DFT results

crystal & system & method & remark & intensity-weighted average harmonic wavenumber [cm-1] \\
\hline
α-cristobalite SiO$_{2}$(101) with a single-silanol density of 4.9 nm⁻² & band of the antisymmetric C-H stretch of CH3 bonded to Si (6 modes per cell) at the reacting site before the step O-SiMe3* + AlMe2(OiPr) → O-AlMe(OiPr)* + SiMe4 (earlier: SiMe3(NMe2) binds at O-H and loses NMe2 as HNMe2), supercell cross-section 1.6 nm² & rev-vdW-DF2 & such values missed their lab check in r2SCAN+rVV10 & 3010 \\